Simulation summary

Li2ErCuBr6 (C2) was studied in PBEsol (remark: 4f moments left out), where its total magnetic moment per atom equals 0.00 Bohr magnetons per atom.

MgBeGe2P4 (I-4) was studied in HSE06, where its total magnetic moment per atom equals 0.00 Bohr magnetons per atom.

TaIr5 (Cmmm, No. 65) was studied in r2SCAN+rVV10, where its total magnetic moment per atom equals 0.00 Bohr magnetons per atom.

Within r2SCAN, Ba2YPaO6 (Fm-3m, No. 225) is found to have a total magnetic moment per atom of 0.00 Bohr magnetons per atom.